Simulation summary

Q: What does r2SCAN give for the (010) facet of monoclinic TaBiO5 [#9]?
A: The surface energy is 0.8 J/m².

Task: estimate the r2SCAN result for the (331) facet of cubic Hg2SiOF6 [#227] (remark: may be polar).
Answer: surface energy 0.4 J/m²

Task: estimate the r2SCAN result for the (01-13) facet of trigonal ScBeON [#156] (remark: may be polar).
Answer: surface energy 1.7 J/m²

Q: What does r2SCAN give for the (001) facet of monoclinic BiAuCs2 [#11]?
A: The surface energy is 0.2 J/m².

Q: What does r2SCAN give for the (105) facet of orthorhombic NiCrGd2Si4 [#59]?
A: The surface energy is 1.4 J/m².

Q: What does PBEsol give for the (331) surface of ZrTiMn4 [F-43m]?
A: The surface energy is 3.0 J/m².

Q: What does r2SCAN give for the (0001) surface of PdSnF6 [R-3]?
A: The surface energy is 0.6 J/m².

Q: What does r2SCAN give for the (112) surface of Ca2CuNiN2 [P42/mnm]?
A: The surface energy is 1.2 J/m².

Task: estimate the r2SCAN result for the (001) facet of tetragonal La5As4H [#87].
Answer: surface energy 0.6 J/m²

Q: What does r2SCAN give for the (110) facet of cubic TiFeTe [#216] (spin polarisation off)?
A: The surface energy is 1.6 J/m².

Q: What does r2SCAN give for the (10-14) facet of rhombohedral Co2Fe5 [#166]?
A: The surface energy is 2.8 J/m².

Q: What does r2SCAN give for the (010) facet of monoclinic Zr2FeMnY2Ca2O12 [#9]?
A: The surface energy is 1.1 J/m².

Q: What does r2SCAN give for the (112) facet of tetragonal BiRu2La5 [#140] (remark: perhaps lowered by a distortion)?
A: The surface energy is 0.7 J/m².

Task: estimate the r²SCAN+rVV10 result for the (10-2) facet of monoclinic C5H4 [#11].
Answer: surface energy 0.2 J/m²

Task: estimate the r²SCAN+rVV10 result for the (102) surface of VSBr [P21/m].
Answer: surface energy 0.2 J/m²

Task: estimate the r2SCAN result for the (22-1) facet of monoclinic Mn8Pr4GeSi3C4 [#6].
Answer: surface energy 1.3 J/m²

Task: estimate the r2SCAN result for the (11-20) facet of rhombohedral Cs4CNI3 [#160].
Answer: surface energy 0.2 J/m²

Task: estimate the r2SCAN result for the (111) facet of orthorhombic Mo4CH2 [#55].
Answer: surface energy 2.5 J/m²

Task: estimate the r2SCAN result for the (10-10) facet of trigonal PdNi2Co15 [#162].
Answer: surface energy 2.3 J/m²

Q: What does r²SCAN+rVV10 give for the (11-26) facet of rhombohedral Sn3InSb [#166]?
A: The surface energy is 0.7 J/m².

Task: estimate the r2SCAN result for the (203) facet of tetragonal Ga3ZnAuPt [#129].
Answer: surface energy 0.9 J/m²

Task: estimate the r2SCAN result for the (001) facet of orthorhombic Al4Fe5Gd [#47].
Answer: surface energy 1.0 J/m²

Task: estimate the r2SCAN result for the (10-11) facet of hexagonal ZnIr3U2 [#194].
Answer: surface energy 1.8 J/m²

Q: What does r2SCAN give for the (11-3) facet of double perovskite OsNd2LiO6?
A: The surface energy is 1.3 J/m².